Computed values

* lanthanum-doped HfO₂ in the polar Pca2_1 phase, La on 6.25% of cation sites with compensating V_O on 1.56% of O sites, (001)-oriented film at -3% epitaxial strain, biaxial, one Hf₃₀La₂O₆₃ special quasirandom structure, uniform switching through the t-phase: r²SCAN+rVV10 (remark: this method missed its lab check; the tetragonal structure is distorted; real films switch at far lower fields) E_c,int from the path's maximum slope, forward direction 22.8 MV/cm, intrinsic E_c from the steepest slope of the path (backward) 14.0 MV/cm
* amorphous InGaZnO4, Zn atom (bonded to 4 O; 3.71 Å from the defect) at an O vacancy holding one H (charge -1; as H on metal; the missing O was bonded to 3 In and 1 Zn; nearest metals In at 2.1 Å, In at 2.1 Å, In at 2.4 Å, Zn at 2.4 Å and Zn at 3.0 Å): LAK on r²SCAN geometries (remark: such values missed their lab check; a learned potential made the glass; it may ionize in a larger cell; metals trap two of the electrons, and in HSE06 such forms are almost never as stable as charge +1) ⁶⁷Zn quadrupole coupling constant (C_Q) 24.1 MHz
* clean (110) surface of RuAl, surface Ru atom (bonded to 6 Al and 4 Ru, and to O of the adsorbate; level with the adsorbate-free surface's top heavy atom) beside intact adsorbed phenol, surface concentration Γ = 1.00 nm⁻²: r²SCAN ΔSCF on r²SCAN+rVV10 geometries (remark: its lab check passed, but had no case like this; its calibration, in a metal, may not carry over) E_B(Ru 3d5/2) (E_F = 0, calibrated to one experimental line) 278.60 eV
* clean (0001) surface of β-Si₃N₄, Cl atom (bonded to N of the surface) of reacted ClF3 (split into Cl (on N) and 3 × F (on Si)), surface concentration Γ = 0.67 nm⁻²: r²SCAN ΔSCF on r²SCAN+rVV10 geometries (remark: its lab check passed, but had no case like this; the surface is metastable, as it has a lower form; other products may be lower; less sure, as electrons probably drifted into a level that the hole pulls down) Cl 2p3/2 binding energy (referenced to the vacuum level of the adsorbate-free surface, calibrated to one measured line) 206.24 eV
* the reaction cyclo[CCCHCHCH]* → CHCHCCCH* on Co/Si-terminated CoSi(100) precovered with 16.2 Si per nm², 1.17 nm² cell: optB88-vdW//rev-vdW-DF2 (remark: the same calculation in rev-vdW-DF2 missed its lab check on clean surfaces' barriers; the surface itself rearranges; the layer rearranges into a lower form than its reference; the barrier may be far too high, as the path may not begin at the reactant's lowest pose; the layer is metastable) energy barrier for the surface reaction from the adsorbed initial state 2.26 eV
* adsorbed zinc cluster of 6 atoms on clean distorted cubic TaN(100), unreacted with the surface: r²SCAN+rVV10 (remark: this method missed its lab check; a larger cell may hold a lower, longer shape; the slab's magnetism may be an artefact; a soft, vacancy-free slab, unlike the real crystal) heaped or upright minus flat-lying energy difference 0.55 eV
* amorphous 1:2:1 indium-gallium-zinc oxide, O atom (bonded to 2 Ga and 1 Zn; 2.82 Å from the defect) at interstitial H (charge -1; as a hydroxyl; nearest metals Ga at 2.2 Å, Zn at 2.4 Å, Zn at 2.5 Å, Ga at 2.5 Å and Zn at 2.6 Å): r²SCAN (remark: not checked against measurements; a learned potential made the glass; metals trap two of the electrons, and in HSE06 such forms are almost never as stable as charge +1; includes a lasting rearrangement of the glass; without the cell's charged background, about 0.2 eV higher per unit of positive charge; with the core hole its sign may differ) ΔE_B(O 1s, initial state) with respect to the pristine-film O average -0.22 eV, O 1s binding energy shift in the initial-state approximation, relative to the same atom without the defect 0.15 eV
* elementary step Ni(CH₂CHCH₂)₂* → Ni(CH₂CHCH₂)(CH₂CHCH)* + H* on NiSi₂(111) (Si termination) with CH₂CHCH₂ pre-adsorbed at 5.2 per nm², 1.15 nm² of surface per periodic cell: rev-vdW-DF2 (remark: this method missed its lab check on clean surfaces' barriers; the layer has a lower arrangement that the search missed; the layer rearranges into a higher form than its reference, and a lower one may exist; the search may have missed a lower arrangement of the layer; it binds differently on the clean surface) change in apparent activation energy relative to the clean surface, both measured from the gas phase 2.77 eV